Task: estimate the PET-OMAD-S+D3(BJ) (machine-learned potential) result for NbVO5 [Pmn21] (remark: doubtful: the cell and its end members may not have kept one structure).
Answer: energy of mixing from V2O5 and Nb2O5 in the Pmmn structure 19.14 meV/atom